First-principles data

[ωB97M-V//ωB97X-D3(BJ)] gas-phase dissociation Nb(NtBu)F2⁻ → Nb(NtBu)F + F⁻ (remark: not checked against measurements): energy of dissociation at 0 K = 4.40 eV
[PBEsol (partly with r2SCAN force constants) + T-matrix and Boltzmann transport] bixbyite In2O3 (Ia-3), Er on In's site, C2-symmetric In site, neutral, 1e20 defects/cm³ (remark: the same calculation in r2SCAN missed its lab check): average defect scattering rate of 0.5 THz phonons from the force-constant difference alone = 0.0019 ns⁻¹, average defect scattering rate of 1 THz phonons from the force-constant difference alone = 0.031 ns⁻¹, average defect scattering rate of 1.5 THz phonons from the force-constant difference alone = 0.16 ns⁻¹, average defect scattering rate of 2 THz phonons from the force-constant difference alone = 0.62 ns⁻¹, average defect scattering rate of 3 THz phonons from the force-constant difference alone = 3.9 ns⁻¹, average defect scattering rate of 4 THz phonons from the force-constant difference alone = 4.0 ns⁻¹
[r2SCAN+rVV10] polar orthorhombic ZrO2 (space group Pca2₁), stress-free, uniform polarization reversal with the polar and spacer layers swapping roles (remark: this method missed its lab check; another path to the same state is lower; real films switch at far lower fields): Ec (intrinsic, max. path slope, forward) = 16.9 MV/cm, intrinsic switching field from the maximum slope of the energy path, backward = 17.0 MV/cm
[r2SCAN+rVV10 on r2SCAN geometries] interstitial Mo in fluorinated silica glass (SiOF) containing 7% F, EF = (E_VBM + E_CBM)/2 (remark: not checked against measurements; the glass is a bond-switching model): thermodynamically stable charge state = 1 e
[PBE0-D3(BJ)] gas-phase reaction MoOF3 + NH3 → MoOF2(NH2) + HF (remark: not checked against measurements; the saddle lies below the separated products; the barrier from the reactants' complex may be much higher): enthalpy of activation, ΔH‡, at T = 298 K for a single step, with separated reactants as the zero of enthalpy = 9.4 kJ mol⁻¹, entropy of activation at 298 K and 1 bar (elementary step, from separated reactants) = -153 J/(mol K)
[DFT-LDA] a parallel bilayer of H-MoTe2 sliding from AbA BcB to AbA CaC stacking, at +2% biaxial strain, sites lettered from the bottom, anions in capitals (remark: not checked against measurements): C11 (2D, monolayer) = 82.3 N/m, C12 (2D, monolayer) = 18.5 N/m
[r2SCAN+rVV10] clean Si(001)-(2×1) under −1.5% biaxial strain, reaction Ge (adatom) + Si (top layer) → Ge (top layer) + Si (adatom) (an adatom's exchange into the top layer), 2.29 nm² simulation cell (remark: a bare dimer is flat rather than buckled in some state): change in zero-point energy on reaction = 0.00 eV
[HSE06 hybrid DFT] diamond cubic Si, point defect Ge_i, net magnetization 1 μB (q = +1), 0 μB (q = 0), metastable geometry for q = +1 (remark: one charge is never the lowest (negative U); such values missed their lab check): relaxation energy in charge state +1, from the equilibrium geometry of charge state 0 = 0.24 eV, Huang-Rhys parameter for charge state +1, from the relaxed geometry of charge state 0 = 23, effective vibrational quantum ħΩ at charge +1 along the generalized coordinate Q between charge states +1 and 0 = 10 meV, relaxation energy in charge state 0, from the equilibrium geometry of charge state +1 = 0.34 eV, Huang-Rhys parameter for charge state 0, from the relaxed geometry of charge state +1 = 23, effective vibrational quantum ħΩ at charge 0 along the generalized coordinate Q between charge states +1 and 0 = 15 meV
[ωB97M(2)//PBE0-D3(BJ)] gas-phase reaction Rh(Me-amd)(C2H4)2 + H2 → RhH(C2H4)2 + HMe-amd, Me-amd: N,N'-dimethylacetamidinato (remark: not checked against measurements; the saddle lies below the separated products; oxidative addition wasn't searched): enthalpy of activation, ΔH‡, at T = 298 K for a single step, with separated reactants as the zero of enthalpy = 73.3 kJ mol⁻¹
[r2SCAN + Landauer transport] substitutional Mg on Si sites at the (011) twin boundary in C54 TiSi2, coverage of 3.53 solute atoms per nm², with c the longest axis and a the shortest (remark: this method missed its lab check on pure metals' clean boundaries; the solute hardly binds there; the solute's site lies off the boundary plane; may not be converged): excess specific resistance relative to the clean boundary = 0.804 fΩ m², RA product = 1.63 fΩ m², mean reflection coefficient for electrons = 49.9 %, area-normalized Landauer conductance = 0.3062 ×10¹⁵ S/m²
[PBE0-D3(BJ) on r2SCAN+rVV10 geometries] organosilicate glass (SiCOH) in porous form (methyl:Si = 2:3, cell formula Si27C18O45H54), reaction Si-O + HF → Si-F + H-O of one molecule with one Si-O bond, one site picked for a low-lying TS, d(Si–O) = 1.64 Å, ∠Si–O–Si = 128°, attacked Si bound to 3 O + 1 C, leaving O to 2 Si (remark: the glass is a bond-switching model): theoretical gamma-point energy gap of the simulation cell before exposure to the molecule = 7.82 eV, theoretical Eg(Γ) of the cell in the reactant complex = 7.71 eV, theoretical Γ-point band gap of the cell at the transition state = 7.76 eV, theoretical HOMO–LUMO gap of the product cell at Γ = 7.75 eV
[RPBE on rescaled rev-vdW-DF2 geometries] single silver atom substituted into the tungsten lattice 1.5 Å beneath the (100) face (remark: the same calculation in rev-vdW-DF2 missed its lab check on pure metals): E_sub (Ag replacing W, solid Ag and W as references) = 1.95 eV, segregation energy relative to the equivalent site 4.6 Å below the surface (negative if this site is favored) = -0.71 eV
[transition-state theory on optB88-vdW//r2SCAN+rVV10] Mo(110) (clean surface), MoOF4 adsorbed on a full inhibitor layer of aniline (bound by aniline → C6H6N* + ½ H2; 2.6 per nm²), less one molecule per cell,, 1.54 nm² periodic slab model (remark: not checked against measurements; with estimated vibrations): Arrhenius parameter Ea of molecular desorption at 400 °C = 4.25 eV, base-10 logarithm of the rate constant for desorption of the intact molecule in s⁻¹ at 250 °C = -23.8, base-10 logarithm of the rate constant for desorption of the intact molecule in s⁻¹ at 400 °C = -14.6, base-10 logarithm of the rate constant for desorption of the intact molecule in s⁻¹ at 550 °C = -8.8
[HSE06 hybrid DFT] Cl_i in a-In-Ga-Zn-O (In:Ga:Zn = 1:2:1), where at charge -1 it settles as chloride, Cl forming a 2.28 Å bond to Zn and a 2.94 Å bond to In, Fermi level at the bottom of the conduction band, ½Cl2 as the reference state (remark: a learned potential made the glass; not checked against measurements; one site in one model; includes a lasting rearrangement of the glass): ΔEf (charge -1) = -0.91 eV
[PBEsol + dilute-defect thermodynamics with r2SCAN vibrations] HfSi2 (#63), point defect Si_i, most stable open-site configuration found, dumbbells excluded (remark: not checked against measurements): base-10 logarithm of the equilibrium number of defects per lattice site at 400 °C in the stoichiometric compound = -24.1, lg cd at thermal equilibrium, 400 °C, +0.2 at.% Hf off stoichiometry, cd per lattice site = -28.5, lg cd at thermal equilibrium, 400 °C, +0.2 at.% Si off stoichiometry, cd per lattice site = -21.9
[r2SCAN+rVV10//rev-vdW-DF2] star-C4 adsorbed on Al-terminated Al3Ta(110), star-C4: three bare carbon atoms around a fourth (remark: the same calculation in rev-vdW-DF2 missed its lab check): reaction energy of formation from gaseous CH4 and gaseous H2 = 8.27 eV
[LAK on r2SCAN geometries] amorphous In-Zn oxide (In:Zn = 1:3), O atom (bonded to 1 In and 3 Zn; to 1 In and 2 Zn without the defect; 2.68 Å from the defect) at interstitial H (charge -1; as H on metal; nearest metals Zn at 1.7 Å, In at 1.9 Å, Zn at 2.6 Å, Zn at 2.8 Å and Zn at 3.2 Å) (remark: such values missed their lab check; a learned potential made the glass; usually not the lowest form at this charge): ¹⁷O quadrupolar coupling constant C_Q = -1.74 MHz
[B2GP-PLYP-D3(BJ)//ωB97X-D3(BJ)] gaseous C2F5Br, name: bromopentafluoroethane: vertical ionisation energy (VIE) = 11.74 eV, adiabatic IE = 11.27 eV
[r2SCAN with HSE06 band edges] Cu2O (#224), point defect Sn_Cu: highest stable charge state = 1 e
[HSE06-D3(BJ)//r2SCAN+rVV10] hydroxylated α-cristobalite SiO2(101) surface with a single-silanol density of 4.9 OH/nm², etch step (*O)3SiF + F2(g) → (*O)2SiF2 + *OF (F2 breaking the Si-O back bond), in-plane supercell area: 1.63 nm2 (remark: not checked against measurements): E_ads before reaction (negative = bound) = -0.07 eV, reaction energy relative to the separated reactants = -1.11 eV
[transition-state theory on HSE06-D3(BJ) on r2SCAN+rVV10 geometries] isolated Se atom on unsupported monolayer WS2 (1H phase) with one upper-surface S vacancy (remark: not checked against measurements; bonds of the sheet break open; the guest pulls one of the sheet's atoms from its place; the atom probably desorbs more easily than it passes; rough, by a factor of ten or more; no tunnelling): log10 of the rate of crossing the barrier through the sheet in s⁻¹ (from where it lands from above, 25 °C) = -133.8, log10 of the rate of crossing the barrier through the sheet in s⁻¹ (from where it lands from above, 400 °C) = -52.3
[r2SCAN+rVV10//rev-vdW-DF2] loss of one Cl atom from adsorbed SiCl3CH2CHCH2 to the surface, forming SiCl2CH2CHCH2* and Cl*, on Si-terminated CoSi2(111) (remark: the same calculation in rev-vdW-DF2 missed its lab check): activation energy (Ea) relative to the adsorbed reactant state = 1.06 eV, ETS − E(gas-phase reactant) = 0.18 eV
[r2SCAN-D4//ωB97X-D3(BJ)] gaseous ZnEt(NiPr2), name: (diisopropylamido)(ethyl)zinc (remark: not checked against measurements): vertical ionisation energy (VIE) = 7.01 eV, adiabatic IE = 6.79 eV
[rev-vdW-DF2] reaction Ru(tmm)* → Ru(CH2C(CH)CH2)* + H* on Ru(0001) precovered with 11.8 O per nm², 1.02 nm² cell, tmm: trimethylenemethane (remark: this method missed its lab check on clean surfaces' barriers; the layer rearranges into a higher form than its reference, and a lower one may exist; it binds differently on the clean surface): change in transition-state energy from the clean surface, with both energies relative to the gas = 2.53 eV